First-principles data

bare Cu(111), Ge atom (bonded to 3 H, and to 3 Cu of the surface; one of 2 alike) of intact adsorbed Ge2H6, coverage 1.14 per nm²
functional: r²SCAN+rVV10
remark: partly dissociated, with a bond stretched by over 18%; at best metastable, as a reacted form is lower
minimum Ge–H bond length: 1.53 Å
d_max(Ge–H): 1.71 Å
minimum adsorbate–substrate bond length d(Ge–Cu): 2.39 Å
maximum Ge–Cu bond distance to the substrate: 2.86 Å
vertical position with respect to the top non-H surface atom prior to adsorption: 2.1 Å